Computed values

Within LAK on r2SCAN geometries, a Zn atom (bonded to 4 O; 2.90 Å from the defect) at interstitial H (charge -1; as H on metal; nearest metals Ga at 1.6 Å, Zn at 2.6 Å, Ga at 2.8 Å, Zn at 2.9 Å and In at 3.0 Å) in amorphous indium gallium zinc oxide with an atomic ratio of In:Ga:Zn = 1:2:1 (remark: such values missed their lab check; a learned potential made the glass; usually not the lowest form at this charge; includes a lasting rearrangement of the glass) is found to have a QCC C_Q for Zn-67 of 12.4 MHz.

A Zn atom (neighbours O at 1.85, 1.85 and 1.91 Å; nearest metal Zn at 2.96 Å; 2.18 Å from the defect) at an O vacancy (charge +2; the missing O was bonded to 1 Ga and 2 Zn; nearest metals Zn at 1.8 Å, Ga at 1.9 Å, Zn at 2.2 Å, Ga at 3.1 Å and Zn at 3.4 Å) in gallium zinc oxide (amorphous, 1 Ga per 2 Zn) was studied in r²SCAN (remark: such values missed their lab check; a learned potential made the glass; includes a lasting rearrangement of the glass), where its QCC C_Q for Zn-67 equals 58.4 MHz and its quadrupole asymmetry parameter η equals 0.30.

Within r²SCAN, a Zn atom (bonded to 4 O at 1.96 to 2.01 Å) in gallium zinc oxide (amorphous, 1 Ga per 5 Zn) (defect-free, melt-quenched sample 6) (remark: such values missed their lab check; a learned potential made the glass; the sign means little, as η is near 1) is found to have a QCC C_Q for Zn-67 of -11.3 MHz and a quadrupole asymmetry parameter η of 0.96.

A Zn atom (bonded to 4 O; 3.57 Å from the defect) at interstitial H (charge -1; as a hydroxyl; nearest metals Zn at 2.4 Å, Zn at 2.5 Å, Zn at 2.5 Å, Zn at 2.6 Å and In at 3.0 Å) in indium zinc oxide (amorphous, 2 In per 1 Zn) was studied in LAK on r2SCAN geometries (remark: such values missed their lab check; a learned potential made the glass; it may ionize in a larger cell; metals trap two of the electrons, and in HSE06 such forms are almost never as stable as charge +1), where its QCC C_Q for Zn-67 equals 22.9 MHz.

A Zn atom (bonded to 4 O; 3.05 Å from the defect) at an O vacancy holding two H (charge +2; as one H on metal and a hydroxyl; the missing O was bonded to 2 In and 1 Ga; nearest metals Ga at 1.8 Å, In at 2.1 Å, In at 2.5 Å, Ga at 2.9 Å and Zn at 3.1 Å) in amorphous indium gallium zinc oxide with an atomic ratio of In:Ga:Zn = 2:3:1 was studied in HSE06 on r2SCAN geometries (remark: such values missed their lab check; a learned potential made the glass; the sign means little, as η is near 1), where its QCC C_Q for Zn-67 equals -25.7 MHz.

Within LAK on r2SCAN geometries, a Zn atom (bonded to 4 O; 3.37 Å from the defect) at an O vacancy with one H 2.5 Å away (charge -1; as H on metal; the missing O was bonded to 3 In and 1 Zn; the metals nearest to the vacant site are In at 1.6 Å, In at 1.8 Å, Zn at 2.7 Å, In at 2.7 Å and In at 3.3 Å) in amorphous In-Ga-Zn oxide (In:Ga:Zn = 5:1:3) (remark: such values missed their lab check; a learned potential made the glass; metals trap two of the electrons, and in HSE06 such forms are almost never as stable as charge +1) is found to have a QCC C_Q for Zn-67 of -6.6 MHz.

Within HSE06 on r2SCAN geometries, a Zn atom (bonded to 4 O; 2.76 Å from the defect) at an O vacancy holding one H (charge -1; as H on metal; the missing O was bonded to 2 In and 2 Ga; nearest metals Ga at 1.6 Å, In at 2.1 Å, Ga at 2.2 Å, In at 2.8 Å and Zn at 3.4 Å) in amorphous indium gallium zinc oxide with an atomic ratio of In:Ga:Zn = 3:2:1 (remark: such values missed their lab check; a learned potential made the glass; it may ionize in a larger cell; metals trap two of the electrons, and in HSE06 such forms are almost never as stable as charge +1) is found to have a QCC C_Q for Zn-67 of 11.2 MHz.

Within HSE06 on r2SCAN geometries, a Zn atom (neighbours O at 1.93, 1.95 and 1.97 Å; H at 1.64 Å; nearest metal Ga at 2.92 Å; 1.64 Å from the defect) at an O vacancy with one H 2.2 Å away (charge -1; as H on metal; the missing O was bonded to 2 Ga and 1 Zn; the metals nearest to the vacant site are Ga at 1.4 Å, Ga at 1.6 Å, Zn at 2.4 Å, Ga at 2.7 Å and Zn at 3.1 Å) in gallium zinc oxide (amorphous, 5 Ga per 1 Zn) (remark: such values missed their lab check; a learned potential made the glass; metals trap two of the electrons) is found to have a QCC C_Q for Zn-67 of -14.1 MHz and a quadrupole asymmetry parameter η of 0.55.

A Zn atom (bonded to 4 O; 2.89 Å from the defect) at interstitial H (charge -1; as a hydroxyl; nearest metals In at 2.6 Å, Zn at 2.6 Å, In at 2.6 Å, In at 2.9 Å and Zn at 2.9 Å) in amorphous In-Zn oxide (In:Zn = 1:1) was studied in LAK on r2SCAN geometries (remark: such values missed their lab check; a learned potential made the glass; metals trap two of the electrons, and in HSE06 such forms are almost never as stable as charge +1; includes a lasting rearrangement of the glass), where its QCC C_Q for Zn-67 equals 21.3 MHz.

Within r²SCAN, a Zn atom (bonded to 4 O; 3.96 Å from the defect) at an O vacancy (charge 0; the missing O was bonded to 3 Ga; nearest metals Ga at 1.4 Å, Ga at 1.9 Å, Ga at 2.7 Å, Zn at 3.2 Å and Ga at 3.5 Å) in gallium zinc oxide (amorphous, 2 Ga per 1 Zn) (remark: such values missed their lab check; a learned potential made the glass; the sign means little, as η is near 1) is found to have a QCC C_Q for Zn-67 of -16.9 MHz and a quadrupole asymmetry parameter η of 0.91.

A Zn atom (bonded to 5 O; to 4 O without the defect; 2.64 Å from the defect) at interstitial H (charge -1; as a hydroxyl; nearest metals Zn at 2.4 Å, Ga at 2.4 Å, Zn at 2.4 Å, Zn at 2.6 Å and Ga at 3.2 Å) in amorphous Ga-Zn oxide (Ga:Zn = 1:1) was studied in HSE06 on r2SCAN geometries (remark: such values missed their lab check; a learned potential made the glass; metals trap two of the electrons; includes a lasting rearrangement of the glass; the sign means little, as η is near 1), where its QCC C_Q for Zn-67 equals 15.7 MHz.

Within HSE06 on r2SCAN geometries, a Zn atom (bonded to 4 O and 1 H; to 4 O without the defect; 1.66 Å from the defect) at interstitial H (charge -1; as H on metal; nearest metals Zn at 1.6 Å, Zn at 1.7 Å, Zn at 2.8 Å, Zn at 2.8 Å and Ga at 3.0 Å) in amorphous In-Ga-Zn oxide (In:Ga:Zn = 2:1:3) (remark: such values missed their lab check; a learned potential made the glass; usually not the lowest form at this charge) is found to have a QCC C_Q for Zn-67 of 17.4 MHz.